* thermal ALD of Mo on Mo(110) from Mo(CH2CHCHCH2)3, then N2O, doses: 10 Pa for 2 s then 100 Pa for 10 s, with 5 s purges: a mean-field microkinetic model on rev-vdW-DF2 (worse than guessing on published processes) (remark: this model missed its lab check; depends on steps whose barriers are unknown; the precursor already loosens a ligand as it lands; the model has no sink for the precursor's carbon, so any that stays limits growth; saturation is unsure, as dense layers rebuild the surface; self-limited growth) net growth per cycle (GPC) of Mo at 400 °C 1.7 atoms/nm²